Simulation summary

Q: What does r2SCAN with HSE06 band edges give for a Cu self-interstitial in chalcopyrite-type CuPN₂ (in equilibrium with the phases into which the crystal would decompose) (remark: further charges may be stable)?
A: The formation energy with the Fermi level at midgap is 4.51 eV.

Q: What does r2SCAN with HSE06 band edges give for Sr-site Y in orthorhombic SrTeO₄ (strontium tellurate) (space group Pbcn) (in the growth that favours it most)?
A: The formation energy with the Fermi level at midgap is 0.12 eV.

Task: estimate the r2SCAN with HSE06 band edges result for a Tb self-interstitial in cubic terbium copper antimonide Tb₃Cu₃Sb₄ (space group I4̄3d) (in the growth that favours it most).
Answer: formation energy with the Fermi level at midgap 5.78 eV

Q: What does r2SCAN with HSE06 band edges give for B on Si's site in CaMgSi (space group Pnma) (in the growth that favours it most) (remark: further charges may be stable)?
A: The formation energy with the Fermi level at midgap is 1.67 eV.